Relaxed structures from a DFT study of Ir on Ga's site in GaN (P63mc)

They can include metastable forms, forms that only their symmetry keeps from distorting, and reference structures, such as a clean host or a free molecule. Many lattices were held, and may come from another functional. Learned potentials proposed many of the starting structures, and made any amorphous part.

A supercell with the defect (77 Ga, 1 Ir and 78 N atoms, charge +2), relaxed in r2SCAN:
156
Lattice="11.1438 -2.7574 5.1846 -1.592 -8.2721 10.3692 6.3679 -5.5148 -10.3692" pbc="T T T"
N 7.954 -6.434 -8.42
Ga 6.367 -7.36 -7.77
N 6.369 -7.352 -5.82
N 9.552 -7.353 -5.826
N 12.735 -7.354 -5.825
N 4.77 -4.597 -5.82
Ga 6.368 -9.193 -5.182
Ga 4.773 -6.447 -5.177
Ga 7.964 -6.448 -5.178
Ga 11.143 -6.436 -5.185
N 6.371 -9.191 -3.223
N 9.555 -9.19 -3.232
N 12.738 -9.194 -3.233
N 15.923 -9.191 -3.234
N 4.777 -6.43 -3.229
N 7.96 -6.43 -3.23
N 11.142 -6.432 -3.233
N 3.183 -3.677 -3.228
N 6.369 -3.669 -3.246
Ga 4.775 -10.11 -2.614
Ga 7.969 -10.112 -2.602
Ga 11.144 -10.108 -2.59
Ga 14.322 -10.117 -2.588
Ga 9.551 -7.353 -2.593
Ga 12.718 -7.363 -2.592
Ga 15.86 -7.392 -2.566
Ga 6.369 -7.346 -2.601
Ga 4.773 -4.592 -2.592
Ga 7.961 -4.594 -2.591
N 6.374 -12.871 -0.637
N 4.776 -10.109 -0.624
N 7.967 -10.114 -0.638
N 11.145 -10.111 -0.638
N 14.327 -10.111 -0.637
N 9.552 -7.352 -0.64
N 12.736 -7.352 -0.641
N 3.184 -7.345 -0.638
N 6.368 -7.346 -0.637
N 4.779 -4.593 -0.642
N 7.958 -4.593 -0.643
N 11.143 -4.596 -0.64
N 3.187 -1.837 -0.642
Ga 4.776 -11.969 -0.074
Ga 6.387 -9.181 -0.073
Ga 7.969 -11.954 -0.007
Ga 11.146 -11.95 -0.004
Ga 14.326 -11.951 -0.001
Ga 9.561 -9.187 -0.006
Ga 12.735 -9.191 -0.001
Ga 4.777 -6.424 -0.007
Ga 7.967 -6.427 -0.008
Ga 11.143 -6.434 0
Ga 14.316 -6.44 0.015
Ga 3.185 -3.676 -0.004
Ga 6.369 -3.675 0
Ga 1.594 -0.929 -0.008
N 6.381 -9.187 1.949
N 9.548 -9.187 1.95
N 7.962 -6.439 1.948
N 3.18 -3.678 1.949
N 9.55 -14.71 1.952
N 4.775 -11.959 1.95
N 7.962 -11.951 1.952
N 11.142 -11.947 1.951
N 14.326 -11.946 1.961
N 3.172 -9.186 1.95
N 12.733 -9.188 1.952
N 1.587 -6.438 1.951
N 4.775 -6.433 1.952
N 11.142 -6.434 1.952
N 6.369 -3.679 1.951
N 9.552 -3.68 1.95
Ir 4.776 -10.109 2.514
Ga 6.426 -12.908 2.617
Ga 9.567 -12.879 2.591
Ga 12.73 -12.871 2.581
Ga 8.025 -10.142 2.618
Ga 11.151 -10.111 2.59
Ga 14.325 -10.102 2.582
Ga 12.732 -7.351 2.595
Ga 3.178 -7.283 2.619
Ga 6.372 -7.283 2.617
Ga 9.558 -7.348 2.597
Ga 1.586 -4.587 2.595
Ga 4.774 -4.577 2.593
Ga 7.962 -4.589 2.591
Ga 11.143 -4.597 2.592
Ga 3.188 -1.845 2.592
Ga 6.367 -1.841 2.59
N 14.321 -15.628 4.546
N 6.374 -12.87 4.548
N 9.551 -12.868 4.544
N 12.73 -12.87 4.546
N 1.587 -10.114 4.549
N 4.776 -10.11 4.494
N 7.965 -10.113 4.549
N 11.144 -10.11 4.543
N 9.552 -7.353 4.546
N 12.736 -7.351 4.547
N 3.185 -7.347 4.549
N 6.368 -7.347 4.549
N 1.593 -4.595 4.546
N 4.776 -4.596 4.543
N 7.959 -4.596 4.544
N 11.144 -4.596 4.546
Ga 14.31 -11.937 5.111
Ga 12.725 -14.711 5.178
Ga 4.776 -11.993 5.191
Ga 7.969 -11.954 5.199
Ga 11.137 -11.946 5.179
Ga 3.143 -9.168 5.192
Ga 6.409 -9.168 5.193
Ga 9.563 -9.184 5.194
Ga 12.73 -9.184 5.179
Ga 1.58 -6.425 5.191
Ga 4.777 -6.423 5.201
Ga 7.971 -6.426 5.192
Ga 11.146 -6.434 5.185
Ga 3.185 -3.676 5.184
Ga 6.367 -3.678 5.185
Ga 9.551 -3.685 5.178
N 12.733 -14.707 7.136
N 7.961 -11.946 7.14
N 11.146 -11.944 7.134
N 3.191 -9.195 7.124
N 6.363 -9.194 7.124
N 9.552 -9.191 7.141
N 1.595 -6.437 7.14
N 4.778 -6.434 7.142
N 7.961 -6.436 7.14
N 11.14 -6.434 7.138
Ga 9.544 -12.871 7.78
Ga 12.673 -12.899 7.803
Ga 1.592 -10.113 7.778
Ga 4.777 -10.11 7.783
Ga 7.962 -10.11 7.781
Ga 11.136 -10.107 7.786
Ga 0.005 -7.357 7.769
Ga 3.188 -7.351 7.778
Ga 6.368 -7.35 7.781
Ga 9.551 -7.352 7.784
N 4.776 -10.11 9.726
N 7.958 -10.109 9.73
N 11.143 -10.111 9.735
N 3.186 -7.356 9.728
N 6.369 -7.355 9.73
N 9.552 -7.353 9.737
Ga 7.958 -11.948 10.365
Ga 11.128 -11.945 10.379
Ga 3.186 -9.194 10.37
Ga 6.367 -9.191 10.369
Ga 9.548 -9.191 10.371
N 11.146 -11.951 12.325
N 6.365 -9.193 12.323
N 9.551 -9.194 12.331
Ga 7.952 -10.116 12.951
